We ran HSE06 on interstitial Os in diamond cubic Si (Fd-3m) (charge -1, spin 1/2, about D2d symmetry, nucleus: Si with 4 Si at 2.35 to 2.36 Å, 4.49 Å from the atom with the most spin, mean of 8 alike) and found that its N↑ − N↓ in the atom's Voronoi cell is 0.011 electrons, its integrated s spin density inside the atomic PAW sphere is 0.003 electrons and its p-orbital spin population in the atom's PAW sphere is 0.004 electrons.